Calculated properties

| Compound | Space group | System | Method | Remark | Result |
|---|---|---|---|---|---|
| a-Si3N4 with an areal density of 4.3 per nm² for NH2 and 4.3 per nm² for NH | - | reaction [C2H3O2]* + RuCpEt(CO)2 → [C2H3O2]Ru(C5H5)Et(CO)* + CO (RuCpEt(CO)2 = dicarbonyl(cyclopentadienyl)(ethyl)ruthenium) at a full inhibitor layer of acetic acid (bound by AcOH + NH2* → C2H3O2* + NH3; 4.3 per nm²), less one molecule per cell,, 1.16 nm² cell, gas at 10 Pa | transition-state theory on ωB97M-V//r²SCAN+rVV10 | not checked against measurements; an unconfirmed saddle; its edge-sharing tetrahedra may be unusually reactive; one patch of a glass that a learned potential made; the slab has a lower form; with estimated vibrations | log₁₀ of the net reaction rate per surface site (s⁻¹) at 150 °C, side reactions ignored -24.7; log₁₀ of the net reaction rate per surface site (s⁻¹) at 250 °C, side reactions ignored -20.6; log₁₀ of the net reaction rate per surface site (s⁻¹) at 350 °C, side reactions ignored -17.7 |
| aqueous reaction CH3COOH + Al(OH)2(NHAl(OH)2(H2O))(H2O) → Al(OH)2(OC(O)(CH3))(H2O) + Al(OH)2(NH2)(H2O) | - | undissociated molecules at 1 mol/L in pure water, no explicit solvent | r²SCAN-D4/SMD//B3LYP-D4 | checked against only a few measurements | reaction free energy at 25 °C -44.0 kJ/mol |
| gaseous SnCl3Br | - | name: bromotrichlorotin | ωB97M-V without VV10//ωB97X-D3(BJ) | - | net dipole moment 0.54 D |
| a-Al2O3 between two TiN(001) contacts | - | Ti atom (bonded to 5 N at 2.03 to 2.19 Å and 1 O at 2.18 Å; in the electrode's outer plane) in a stack | r²SCAN | one small model of the interface; the stack has a lower, rebuilt form | ground-state QTAIM charge of Ti 1.92 e |
| bixbyite In2O3 | - | Ga-F pair (Ga_In–F_i), charge -1, on the In site with 6 O at 2.18 Å, atom: Ga with 6 O at 1.92 to 2.08 Å, part of the defect | r²SCAN | - | Ga Bader charge q (ground state) 1.96 e |
| O-vacancy center near the dielectric/semiconductor interface of HfO2/SiO2/s-Si0.75Ge0.25(001) (strained to Si) | - | 0.3 Å into the Si0.75Ge0.25 from interface 1, the upper (001) face of Si0.75Ge0.25 against SiO2, total charge 0, reaction: among the atoms of Si-Si + HCl, a step that breaks Si-Si and O-H and forms Si-H and Si-H | RPBE | one path at one site in one model; a more direct path may be much lower; not checked against measurements | energy of the transition state with respect to the neutral site plus free HCl 1.49 eV |
| gas-phase dissociation SiPhF2 → SiF2 + Ph | - | - | r²SCAN-D4//ωB97X-D3(BJ) | not checked against measurements | bond dissociation energy D_0 2.32 eV |
| Mo | Im-3m, cubic | freestanding nanowire (growth direction [110], diameter 1.71 nm), 65 atoms per repeat | PBEsol on rescaled r²SCAN geometries | - | electronic density of states at the Fermi energy, N(E_F) 0.682 states/(eV atom) |
| gaseous HfHCl⁻ | - | doublet, anion of: chlorohydridohafnium | ωB97X-D3(BJ) | - | Hf–H interatomic distance 1.958 Å; Hf–Cl interatomic distance 2.433 Å; Cl–Hf–H angle 176 deg |
| dissociative ionization of gas-phase InFCl2 by electron impact to give InCl2⁺ + F + 2e⁻ | - | - | PBE0-D3(BJ)//ωB97X-D3(BJ) | not checked against measurements | minimum energy thermochemically required for the reaction at 0 K 12.44 eV |
| GaMe3 adsorbed on bare Ge(100), with buckled dimers (p(2×2)) | - | coverage 0.78 per nm², reacted: split into GaC2H6 (on Ge) and CH3 (on Ge), 1 Ga-C bond opened | r²SCAN+rVV10 | this method missed its lab check; other products may be lower | E_ads for reactive adsorption from the gas phase (negative if exothermic) -2.12 eV |
| Ta3N5 with an amorphous structure | - | one H2O molecule, at one cell's lowest site, centred 2.25 Å from the nearest atom of the undisturbed glass, closest contact H to N 1.71 Å, at rest | r²SCAN+rVV10 | a learned potential made the glass; for the intact gas, which may also react with the glass | harmonic vibrational frequency of the guest's 7th highest mode with the glass atoms frozen 380 cm^-1; harmonic vibrational frequency of the guest's 8th highest mode with the glass atoms frozen 270 cm^-1; harmonic vibrational frequency of the guest's 9th highest mode with the glass atoms frozen 210 cm^-1 |
| amorphous SiO2 with 4.1×10¹⁴ OH/cm² | - | reaction Mo(CO)6 → Mo(CO)5* + CO at a full inhibitor layer of methanesulfonic acid (bound by MeSO3H + OH* → CH3SO3* + H2O; 3.4 per nm²), 1.45 nm² cell | r²SCAN+rVV10 | one patch of a glass that a learned potential made; the slab has a lower form | QTAIM charge of the reacting O atom at the transition state -1.67 e; QTAIM charge of the reacting Mo atom at the transition state 1.40 e; QTAIM charge of the reacting C atom at the transition state 1.20 e |
| the reaction N2H4* → NH2NH* + H* on Ru(10-15) | - | - | rev-vdW-DF2 | this method missed its lab check | E_TS − E_IS, with the adsorbed reactant as initial state 0.68 eV; apparent activation barrier, referenced to the gas-phase reactant -1.37 eV |
| gas-phase dissociation SnPhCl3 → SnCl3 + Ph | - | - | r²SCAN-D4//ωB97X-D3(BJ) | not checked against measurements | bond dissociation energy D_0 2.94 eV |
| beta-LuAlB4 | - | r2SCAN structure, axes c < a < b | LAK + Boltzmann transport with a constant relaxation time | the same calculation in r2SCAN missed its lab check on Hall coefficients for a constant mean free path; so anisotropic that a polycrystal's value can lie far from the mean | ordinary Hall coefficient R_0 at 295 K in a weak field parallel to a (negative for electron-like carriers) -1.24 ×10⁻¹⁰ m³/C; ordinary low-field Hall coefficient R_H for B ∥ b at 295 K (negative for electrons) 2.37 ×10⁻¹⁰ m³/C; low-field ordinary Hall coefficient R_H at 295 K for B ∥ c -5.73 ×10⁻¹⁰ m³/C; ordinary Hall coefficient R_0 in the weak-field limit at 295 K, averaged over directions (negative for electron-like carriers) -1.53 ×10⁻¹⁰ m³/C |